First-principles data

1. SnCa3F2 (space group Cmcm), under 1 GPa pressure: SevenNet-l3i5 (machine-learned potential) volume per atom 22 Å3/atom